Simulation summary

compound  case  method  remark  result
geminal-silanol-terminated α-quartz SiO2(0001) (9.7 OH nm⁻²)  etch step (*O)2SiF2 + PF5(g) → (*O)SiF3 + *OPF4 (PF5 breaking the Si-O back bond), in-plane cell area of 1.44 nm²  RPBE//r2SCAN+rVV10  not checked against measurements  E_ads of the reactant (negative if bound) 0.09 eV; energy of the product state with respect to the non-interacting reactants 3.73 eV; energy change on forming the product from the separated reactants at the most favourable site identified 3.71 eV
otherwise H-passivated Si(001)-2×1 surface with non-rebonded SB steps  reaction SiH3Cl(g) → SiH2Cl* + H* (dissociative adsorption) at two neighbouring atoms of a step's edge (bare Si and bare Si), surface supercell of 4.73 nm²  HSE06-D3(BJ)//r2SCAN+rVV10  not checked against measurements  reactant adsorption energy (negative if bound) -0.44 eV; overall reaction energy, from the separated reactants to the product -2.57 eV